Computed values

formula & case & functional & remark & area-normalised count of contacts from film oxygen to electrode iridium [per nm²] & smallest interatomic separation between film-side O and electrode-side Ir [Å] & ⟨d⟩ of O(film)–Ir(electrode) contacts [Å] & area-normalised count of contacts from film hafnium to electrode iridium [per nm²] & smallest interatomic separation between film-side Hf and electrode-side Ir [Å] & ⟨d⟩ of Hf(film)–Ir(electrode) contacts [Å] \\
\hline
Ir(110)/m-Hf0.5Zr0.5O2(001) (P21/c)/Ir(110) capacitor under short-circuit boundary conditions & 8 cation planes thick, ordered alloy, clamped to the polar phase's lattice, twofold axis a along the polar phase's long axis, fcc Ir strained to fit the film, abrupt single-domain model, at the wider of its two interfaces & r2SCAN+rVV10 & not checked against measurements & 6.3 & 1.93 & 2.02 & 11.4 & 2.82 & 3.23 \\